An O atom (bonded to 2 Si at 1.61 to 1.62 Å with an angle of 137°; 5.6 Å into the amorphous SiO2 from the interface at the C face (000-1) of 4H-SiC) in a stack of model 2 of SiO₂ on polar 4H-SiC surfaces was studied in HSE06 ΔSCF (remark: atoms' shifts narrowly missed their lab check; one small model of the interface), where its ΔBE(O 1s) vs. the amorphous SiO₂ interior mean equals -0.05 eV. Within r2SCAN, a complex of P substituting for Si and O substituting for C in 3C-silicon carbide [F4̄3m] (minimum-energy configuration at every charge state) (remark: not checked against measurements) is found to have a relaxation volume ΔV_rel of the +1 charge state, Fermi energy at the valence band edge of 0.6 Å^3, a relaxation volume in charge state +1 with the Fermi level at the conduction band minimum of 0.2 Å^3, a biaxial strain coefficient of the formation energy ((001) plane, tensile strain positive) in charge state +1, Fermi energy at the valence-band maximum of -12 meV/%, a dE_f/dε for uniaxial stress ∥ [110] (ε > 0 in tension, q = +1, EF = E_VBM, min. over orientations) of -93 meV/% and a strain coefficient of the formation energy (tension positive) for uniaxial loading along [110] with free lateral relaxation, most positive over orientations, charge +1, Fermi level at EV of 80 meV/%. The etch step (*Si)(*SiH)2Si(OH) + H2O(g) + H2O(g) → (*Si)(*SiH)Si(OH)2 + *SiH2 + H2O(g) (H2O breaking the Si-Si chain bond, with a second H2O as the proton's relay) on Si(110), with one H on each top Si atom (1.25 nm² cell) was studied in r2SCAN+rVV10 (remark: this method missed its lab check on barriers; a lower path may exist), where its intrinsic activation barrier (referenced to the adsorbed reactants) equals 2.31 eV, its TS energy relative to isolated reactants equals 1.44 eV and its Ea,rev (from adsorbed products) equals 1.56 eV. Si adsorbed on free-standing single-layer 2H-MoS₂ was studied in dielectric-dependent range-separated hybrid r2SCAN (remark: such values missed their lab check), where its (−1/0) charge transition level above the VBM equals 2.85 eV, its (−1/0) charge transition level below the CBM equals -0.09 eV and its ε(0/-1) − E_vac equals -3.81 eV. Within r2SCAN with half a core hole, the mean spectrum of 8 random O atoms in amorphous indium gallium zinc oxide with an atomic ratio of In:Ga:Zn = 5:1:6 (quenched sample no. 3, free of defects, convolved with a 1 eV broadening function, energies calibrated on the observed peak of ZnO) (remark: such values missed their lab check; a learned potential made the glass) is found to have an onset energy of the oxygen K-edge NEXAFS spectrum at the 0.25 Mb level of 531.61 eV, a center of mass of the O K-edge XAS spectrum between 528 and 548 eV of 538.64 eV and an energy of the sole O K-edge XANES peak of 535.9 eV. Within r2SCAN+rVV10, w-Ga₀.₇₅Sc₀.₂₅N:Gd with Gd at 2.08% of cation sites (relaxed lattice parameters and positions (zero stress), one Ga₃₅Sc₁₂GdN₄₈ SQS, no configurational averaging) (remark: not checked against measurements) is found to have an a-axis lattice parameter of 3.280 Å and a lattice parameter c of 5.205 Å. Within ωB97M-V//r2SCAN+rVV10, AlCl₃ on the fluorinated (0001) surface of wurtzite ZnO, bridging F density 5.6 nm⁻² (undissociated, 0.92 molecules/nm²) (remark: not checked against measurements; partly dissociated, with a bond stretched by over 18%; the slab has an unscreened polarization field; at best metastable, as a reacted form is lower in r2SCAN+rVV10; a bond of the surface opens) is found to have an adsorption energy E_ads, with ½ E(Al₂Cl₆) as the adsorbate reference of -2.93 eV. polar orthorhombic (Pca21) HfO2 with Sr on 3.12% of the cation sites and compensating vacancies on 1.56% of the O sites ((111) film at +3% biaxial strain, one quasi-random Hf31SrO63 cell, lowest unconstrained path found for polarization reversal in 32 formula units) was studied in HSE06 on r2SCAN+rVV10 geometries (remark: not checked against measurements; the path passes a structure below both polar states), where its barrier height for polarization switching equals 23.0 meV per formula unit. Within r2SCAN+rVV10 with PBEsol's Born charges and ε∞, rocksalt MgO with 1 Mg replaced by Be in a supercell of 16 formula units ((111) film clamped to the lattice of TiN, space group Cm, pseudocubic axes a ≤ b ≤ c, single domain at 0 K and fixed strain) (remark: this method missed its lab check; r2SCAN+rVV10 misses the rise in permittivity seen in real (Be,Mg)O films) is found to have a lowest principal value of the static dielectric constant κ of 9.94, a principal static dielectric constant ε2 (ε1 ≤ ε2 ≤ ε3) of 10.1 and a maximum principal static relative permittivity of 10.4. a self-standing TiO₂(111) film of 3 cationic layers derived from the bulk brookite structure (indices in the a, b, c = 9.2, 5.4, 5.1 Å setting, adsorbate-free) was studied in LDA on r2SCAN+rVV10 geometries (remark: not checked against measurements), where its specific surface energy (mean of both faces) equals 1.10 J/m^2 and its magnitude of the vacuum-level step across the film equals 0.00 eV. Within r2SCAN+rVV10, (0001)-oriented wurtzite AlN between short-circuited cobalt-terminated CoSi₂(001) electrodes (film thickness 8 cation planes, fluorite CoSi₂ electrodes strained to the film, sharp interfaces, single domain) (remark: this method missed its lab check; an electrode reconstructed; includes any change in the interface's bonding) is found to have an electron barrier change ΔΦn upon polarization switching (away from the electrode minus toward it) of 1.42 eV, a change in electron Schottky barrier height on polarization reversal, scaled to a thick film (P away from minus toward the electrode) of 1.50 eV and an eff. screening length of 0.049 Å. Within HSE06 on r2SCAN+rVV10 geometries, a free-standing (210) slab of antipolar orthorhombic (Pbca) ZrO₂ with 3 cation layers (indices in the a, b, c = 10.1, 5.3, 5.1 Å setting, adsorbate-free) (remark: this method missed its lab check; it may have no barrier to the lower form; only metastable; the k-mesh can miss a band edge) is found to have an IP (bulk VBM, higher-vacuum-level side) of 6.96 eV and an ionisation energy I from bulk Ev at the face with lower E_vac of 6.69 eV.